Computed values

interstitial hydrogen near the HfSiO4/Si(001) heterointerface, 0.1 Å into the Si from interface 2, the lower (001) face of Si against HfSiO4, bonded to 1 O at charge +1, bonded to 1 Si at charge -1
functional: DFT-HSE06
remark: one site in one model
net spin magnetic moment in charge state +1: 0.00 μ_B
closest-neighbor bond length of the H atom, to O, charge state +1: 0.985 Å
intrinsic atomic orbital charge, H atom, q = +1: 0.40 e

one H atom on free-standing monolayer h-BN with a six-atom hole (one ring), where it lands
functional: rev-vdW-DF2 on r2SCAN+rVV10 geometries
total magnetic moment μ_tot (spin contribution): 1 μ_B

interstitial Ti atom in a-SiOₓ (x = 1.5), charge +1, mean over cells
functional: DFT-r2SCAN
remark: the glass is a bond-switching model; an electronic state is unsure
total magnetic moment at the transition state of migration: 3 μ_B
first-neighbor distance of Ti at the saddle point for migration: 2.19 Å
host strain energy at the saddle point of the hop: 1.02 eV

Ti substituting for Si, plus added H, near the interface of the HfO2/SiO2 stack on Si0.75Ge0.25(001) strained to Si, 3.2 Å into the Si0.75Ge0.25 from interface 1, the upper (001) face of Si0.75Ge0.25 against SiO2
functional: DFT-HSE06
remark: one site in one model; the passivant doesn't stay bonded at the defect
net spin magnetic moment in charge state +1: 0.00 μ_B

H_i near the SiO2/Si0.75Ge0.25(110) interface, Si0.75Ge0.25 coherently strained to Si, 9.4 Å into the Si0.75Ge0.25 from interface 2, bonded to 1 Ge + 1 Si at charge +1, bonded to 1 Si at charge -1
functional: DFT-HSE06
remark: one site in one model
net spin magnetic moment in charge state 0: 1 μ_B
closest-neighbor bond length of the H atom, to Si, charge state 0: 1.574 Å
intrinsic atomic orbital charge, H atom, q = 0: -0.09 e
largest Hirshfeld-projected spin on any one atom, an Ge atom, charge state 0: 0.24 μ_B

interstitial La atom in a-SiOₓ (x = 1.75), charge +1, mean over cells' lowest sites
functional: DFT-r2SCAN
remark: the glass is a bond-switching model
net spin magnetization: 0.0 μ_B

O vacancy with 2 added F atoms near the monoclinic HfO2(001)/amorphous SiO2 interface, 2.5 Å into the monoclinic HfO2 from interface 1
functional: DFT-HSE06
remark: one site in one model
net spin magnetic moment in charge state +1: 1 μ_B
largest Hirshfeld-projected spin on any one atom, an O atom, charge state +1: 0.82 μ_B

O-vacancy defect with H and F added, near the a-SiO2/a-InGaZnO4 heterointerface, 1.6 Å into the amorphous SiO2 from interface 1
functional: DFT-HSE06
remark: one site in one model
net spin magnetic moment in charge state +2: 0.00 μ_B

one Br atom on free-standing graphene with a four-atom hole (one C and its three neighbours) whose 6 rim atoms each carry one H, at the transition state for passing through
functional: HSE06-D3(BJ) on r2SCAN+rVV10 geometries
total magnetic moment μ_tot (spin contribution): 1 μ_B

F-decorated V_P near the interface of In0.5Ga0.5As grown pseudomorphically on InP(001), 2.3 Å into the InP from interface 1
functional: DFT-HSE06
remark: one site in one model
net spin magnetic moment in charge state 0: 0.00 μ_B
closest-neighbor bond length of the F atom, to In, charge state 0: 2.206 Å
intrinsic atomic orbital charge, F atom, q = 0: -0.56 e

missing O atom with N added, near the boundary of amorphous La2O3 on amorphous SiO2, 1.8 Å into the amorphous La2O3 from interface 1
functional: DFT-HSE06
remark: one site in one model; the passivant doesn't stay bonded at the defect; its depth differs with its charge
net spin magnetic moment in charge state +4: 1 μ_B
closest-neighbor bond length of the N atom, to O, charge state +4: 1.321 Å
intrinsic atomic orbital charge, N atom, q = +4: 0.06 e
largest Hirshfeld-projected spin on any one atom, an N atom, charge state +4: 0.51 μ_B

single oxygen vacancy flanked by 2 N that substitute for 2 O, near the interface of amorphous Al2O3 on amorphous SiO2, 0.6 Å into the amorphous Al2O3 from interface 1
functional: DFT-HSE06
remark: one site in one model
net spin magnetic moment in charge state +1: 1 μ_B
largest Hirshfeld-projected spin on any one atom, an N atom, charge state +1: 0.75 μ_B